DFT results

DFT-HSE06 gives the (11-26) surface of Li7NbO6 [R3] (ending in O over LiO, from the bulk band edges) an ionisation energy of 6.10 eV. PBE0 predicts that a Sc substitutional on Hf neighboring a Zr substitutional on Hf (ScHf–ZrHf) in HfO2 (hafnium(IV) oxide) [#29] has an E_bind (energy cost of separating the pair) for Sc_Hf^0 + Zr_Hf^0 ⇌ (Sc_Hf–Zr_Hf)^0 of 0.01 eV and an E_bind (energy cost of separating the pair) for Sc_Hf^-1 + Zr_Hf^0 ⇌ (Sc_Hf–Zr_Hf)^-1 of 0.02 eV.